Computed values

Formula & Space group & System & Method & Calculated E_g [eV] \\
\hline
TiGeSiO6 & #3 & -1% strain applied along the [010] axis & optB88-vdW & 4.20 \\